Calculated properties

1. aqueous equilibrium [Sc(NH3)(H2O)7]³⁺ ⇌ [Sc(NH3)(OH)(H2O)4]²⁺ + 2 H2O + H⁺: ωB97M-V/C-PCM//B3LYP-D4 with no outer waters and a literature proton hydration energy (remark: the same calculation in ωB97M-V/SMD missed its lab check) dissociation constant (pKa, 25 °C) -7.7
2. amorphous Cu65P35 (a-Cu65P35), quenched from the melt: DFT (PBEsol) (remark: a learned potential made the glass) typical nearest P–P distance 2.24 angstrom, characteristic distance from P to its nearest Cu neighbour 2.24 angstrom, typical nearest Cu–Cu distance 2.50 angstrom
3. bare Ru(0001), surface Ru atom (bonded to 9 Ru, and to Hf of the adsorbate; level with the adsorbate-free surface's top heavy atom) beside intact adsorbed HfI4, coverage 0.99 per nm²: r²SCAN on r²SCAN+rVV10 geometries (remark: partly dissociated, with a bond stretched by over 18%) ground-state partial charge on Ru from Bader analysis -0.20 e, QTAIM charge of Ru in the presence of the core hole, including the hole's charge -0.47 e
4. adlayer of MoCp on Mo/Si-terminated tetragonal MoSi2(110), 1.25 nm² surface supercell: rev-vdW-DF2 (remark: the surface itself rearranges) work function at a coverage of 3.2 per nm² 3.66 eV, adsorbate Bader charge, averaged over the adlayer, at 3.2 adsorbates/nm² 0.02 e
5. HfO2(-111) (monoclinic, hydroxylated, 2.3 terminal OH nm⁻² + 2.3 bridging OH nm⁻²), surface Hf atom (bonded to 6 O, and to N of the adsorbate; 1.5 Å below the adsorbate-free surface's top heavy atom) beside intact adsorbed SiH(NMe2)3, coverage 0.76 × 10¹⁴ cm⁻²: HSE06 ΔSCF on r²SCAN+rVV10 geometries (remark: its lab check passed, but had no case like this; less sure for a transition metal in a compound) ΔBE(Hf 4f7/2) vs. the substrate peak 0.22 eV
6. amorphous InGaZnO4, O atom (bonded to 3 In and 1 Zn; 3.33 Å from the defect) at an O vacancy (charge 0; the missing O was bonded to 3 In and 1 Ga; nearest metals In at 1.8 Å, In at 2.0 Å, In at 2.2 Å, Ga at 2.4 Å and Ga at 3.3 Å): LAK on r²SCAN geometries (remark: such values missed their lab check; a learned potential made the glass) ¹⁷O C_Q -2.44 MHz
7. layered hexagonal (held flat) ZnO with Be on 41.7% of the cation sites, stress-free, one quasi-random Zn28Be20O48 cell: r²SCAN+rVV10 mean q_B(Zn) 1.30 e, mean q_B(Be) 1.76 e, mean q_B(O) -1.50 e
8. 2H-aluminium nitride, iron substituting for aluminum (Fe_Al), neutral defect with 5 unpaired electrons: r2SCAN meta-GGA Fe displacement from the ideal lattice site 0.00 angstrom